Computed values

formula & space group & system & method & average DOS within approximately ±0.4 eV of the Fermi level [states/eV per atom] \\
\hline
Rh$_{3}$Al & No. 127 & substitutional cadmium impurity at the aluminum site (Cd$_\text{Al}$), 1-in-8 replacement & r2SCAN meta-GGA & 0.853 \\
Ti$_{2}$AlN MAX phase & - & substitutional silver impurity at the aluminum site (Ag$_\text{Al}$), dopant: Ag, 25% & r2SCAN meta-GGA & 0.444 \\
TiTaCo$_{2}$Al$_{4}$ & No. 25 & neutral tantalum vacancy (V$_\text{Ta}$), supercell of 32 atoms & r2SCAN meta-GGA & 0.486 \\
YRh2Zn3 & P6/mmm & neutral Rh vacancy, 36-atom cell & r2SCAN meta-GGA & 0.545 \\